crystal & space group & case & theory & remark & isotropic hyperfine parameter a(⁶⁹Ga) [MHz] & ⁶⁹Ga anisotropic hyperfine parameter b (A∥ = a + 2b) [MHz] \\
\hline
wurtzite GaN & P63mc & Mg on Ga's site, charge 0, spin 1/2, about C1 symmetry, nucleus: Ga with 4 N at 1.91 to 1.96 Å, 1.91 Å from the atom with the most spin, mean of 2 alike, the higher in isotropic coupling's size of 2 such & PBEsol on HSE06 geometries & may not be the lowest state of this charge; the cell is far too small for this state; not a gapped ground state in this method; the isotropic part lacks core polarization & -16.5 & 0.94 \\
β-Ga2O3 & C2/m & Cr on Ga's site, charge +1, spin 1, on the Ga site with 6 O at a mean 2.00 Å, about Cs symmetry, nucleus: Ga with 4 O at 1.83 to 1.86 Å, 3.33 Å from the atom with the most spin, mean of 2 alike & PBEsol on HSE06 geometries & the isotropic part lacks core polarization & 28.6 & 1.52 \\
monoclinic IGZO (InGaZnO4) & No. 10 & fluorine interstitial defect, Ga and Zn ordered in rows, charge 0, spin 1/2, about Cs symmetry, nucleus: Ga with 5 O at 1.94 to 2.11 Å and 1 F at 2.03 Å, 4.26 Å from the atom with the most spin & HSE & the isotropic part lacks core polarization & -7.77 & 0.44 \\
zinc blende gallium arsenide & No. 216 & pair made of a hydrogen interstitial defect and an arsenic-site vacancy, charge -1, spin 1/2, about C1 symmetry, nucleus: Ga with 3 As at 2.49 to 2.67 Å, 1 Ga at 2.73 Å and 1 H at 2.77 Å, 3.62 Å from the atom with the most spin & PBEsol on HSE06 geometries & this charge is never the stable one; rough, as it's sensitive to the k-mesh; the isotropic part lacks core polarization & 419 & 4.35 \\